{"formula": "AlPtZr", "sg": "P-62m", "xc": "r2SCAN", "lattice constant a [Å]": 6.828, "lattice constant c [Å]": 3.953, "density [g/cm³]": 9.779, "mean distance to the nearest neighbour [Å]": 2.680, "shortest distance from Al to its first shell of neighbours [Å]": 2.603, "longest distance from Al to its first shell of neighbours [Å]": 3.158}
{"formula": "Pt₃TaSe₈", "sg": "C2/m", "case": "ε_[001] = +0.8%, uniaxial", "xc": "LDA", "calculated band gap [eV]": 0.00}